DFT results

* PdTiTeO6 (P-31c, No. 163): r²SCAN formation energy -1.59 eV atom⁻¹
* HgInSCl (R3m): r²SCAN+rVV10 electron effective mass 0.47 m0
* LiP4N7 (C2/c): r²SCAN energy above the hull (EAH) 0.0 meV atom⁻¹, energy of cohesion 4.67 eV atom⁻¹, mass density 3.06 g/cm^3
* ZnFe2AsO4 (C2/c): r²SCAN+U 3d-projected local density of states at the Fermi level per eV per zinc atom 0.00, 3d-projected local density of states at the Fermi level per eV per iron atom 0.004, 4s-projected local density of states at the Fermi level per eV per arsenic atom 0.018, 4p-projected local density of states at the Fermi level per eV per arsenic atom 0.14, 2p-projected local density of states at the Fermi level per eV per oxygen atom 0.011
* cesium dysprosium manganese bromide (CsDyMnBr6) (P312, No. 149): r²SCAN+U+rVV10 net magnetic moment excluding 4f moments 5 μB per formula unit, magnetic polarization J with 4f moments omitted 0.17 T
* stibiotantalite (TaSbO4): r²SCAN first-neighbor distance r(Ta–O) 1.88 Å, first-neighbor distance r(Sb–O) 2.02 Å
* CIPS (copper indium thiophosphate) (Cc, No. 9): r²SCAN+rVV10 K0 34 GPa
* potassium lead magnesium chloride (KPbMgCl6) (P-31c, No. 163): HSE06 calculated band-gap energy 0.85 eV
* intermetallic Y2Rh5Ga2Bi (P4/mbm, No. 127): r²SCAN spectral reflectance R(λ) at 450 nm 45 %, spectral reflectance R(λ) at 550 nm 52 %, spectral reflectance R(λ) at 633 nm 54 %, spectral reflectance R(λ) at 650 nm 55 %
* C12H14BrNO2 (P21): r²SCAN+rVV10 shifted to the HSE06 gap n∞ 1.73, ε_inf 2.99, RI at 589 nm 1.76, long-wavelength Δn 0.247, birefringence at 589 nm 0.282, V-number 27
* zinc manganese oxide (Zn3Mn3O8) (C2/m, No. 12): r²SCAN+U energy above the hull (EAH) 15 meV atom⁻¹, mass density 5.49 g/cm^3
* cesium rubidium holmium fluoride (Cs2RbHoF6) (P21/c, No. 14): r²SCAN b-axis hole effective mass 29 m0, hole mass 19° off the c-axis 32 m0, hole effective mass at 19° from the a* axis 44 m0